DFT results

BaTiO3 (I4/m) by HSE06 => calculated electronic band gap 3.9 eV; vs lab value: BaTiO3 (perovskite): band gap = 3.2 eV (approximate, undoped)